First-principles data

## WGeSi (space group C2/m), +1.2% biaxial strain in the (010) plane
PET-OMAD-S (machine-learned potential) results
strain-induced change in total energy: 5.392 meV per atom
mean biaxial stress (tension positive): 4.970 GPa

## Sc2In2GaN5 (space group R3m), +1% biaxial strain in the (0001) plane, other dimensions held
DFT (PBEsol) results
strain-induced change in total energy: 3.378 meV per atom
mean biaxial stress (tension positive): 4.788 GPa

## AlGaO6Sc2 (space group No. 8), [100] axis strained uniaxially by -0.75%
SevenNet-0 (machine-learned potential) results
strain-induced change in total energy: 0.272 meV per atom
longitudinal stress in uniaxial tension (+) or compression (−): -1.027 GPa

## Bi2PbPt4Sb (space group No. 25), (001) in-plane biaxial strain of +1.5%
SevenNet-l3i5 (machine-learned potential) results
strain-induced change in total energy: 3.731 meV per atom
mean biaxial stress (tension positive): 1.695 GPa

## CaHfNi2C2 (space group P-4m2), -2% biaxial strain in the (001) plane
DFT (LDA) results
remark: doubtful
strain-induced change in total energy: 15.21 meV per atom

## rutile (titania), (001) in-plane biaxial strain of +1.5%
GFN1-xTB (tight binding) results
strain-induced change in total energy: 2.889 meV per atom
mean biaxial stress (tension positive): 3.231 GPa

## O6Pb2SnTi (space group No. 25), (001) in-plane biaxial strain of +1.6%
DFT (PBE) results
strain-induced change in total energy: 3.173 meV per atom
mean biaxial stress (tension positive): 1.680 GPa

## berndtite (tin(IV) sulfide) (space group No. 164), [1-100] axis strained uniaxially by -1%
PBE+D3(BJ) results
strain-induced change in total energy: 0.828 meV per atom
longitudinal stress in uniaxial tension (+) or compression (−): -1.151 GPa

## CdZnSeTe (space group P3m1), +1% biaxial strain in the (0001) plane
DFT (PBE) results
strain-induced change in total energy: 1.366 meV per atom
mean biaxial stress (tension positive): 0.713 GPa

## GeSi9Sn6 (space group No. 160), [11-20] axis strained uniaxially by -1.5%
DFT (PBE) results
strain-induced change in total energy: 1.773 meV per atom
longitudinal stress in uniaxial tension (+) or compression (−): -1.255 GPa

## Au3Pd (space group No. 12), (100) in-plane biaxial strain of +2.4%
EAM (force field) results
strain-induced change in total energy: 10.89 meV per atom
mean biaxial stress (tension positive): 4.134 GPa

## lanthanum yttrium oxide (LaYO3) (space group No. 8), (001) plane strained biaxially by +2%, remaining dimensions unchanged
PET-OMat-S (machine-learned potential) results
strain-induced change in total energy: 10.86 meV per atom
mean biaxial stress (tension positive): 5.364 GPa

## Mg3S2Se (space group P-3m1), +2% biaxial strain in the (11-20) plane, other dimensions held
PET-MAD-S 1.6 (machine-learned potential) results
strain-induced change in total energy: 8.168 meV per atom
mean biaxial stress (tension positive): 3.369 GPa

## W3MoO12 (space group P4/mmm), -1.2% biaxial strain in the (110) plane
DFT (r2SCAN) results
strain-induced change in total energy: 6.108 meV per atom
mean biaxial stress (tension positive): -5.738 GPa

## As5Ga6Sb (space group No. 156), (11-20) in-plane biaxial strain of +4.5%
SevenNet-l3i5 (machine-learned potential) results
strain-induced change in total energy: 30.07 meV per atom
mean biaxial stress (tension positive): 4.105 GPa

## α-cristobalite silicon dioxide, [110] axis strained uniaxially by -2%
non-SCC DFTB (tight binding) results
strain-induced change in total energy: 1.025 meV per atom
longitudinal stress in uniaxial tension (+) or compression (−): -1.200 GPa